DFT results

1. Hf-Mn-Zn compound Hf5MnZn4 [P4/mmm]: r2SCAN meta-GGA Hf 5d orbital occupancy per atom 3.5, normalized first moment of the occupied Hf 5d projected density of states about EF -2.01 eV, Mn 3d orbital occupancy per atom 6.0, normalized first moment of the occupied Mn 3d projected density of states about EF -1.37 eV, Zn 3d orbital occupancy per atom 9.9, normalized first moment of the occupied Zn 3d projected density of states about EF -7.39 eV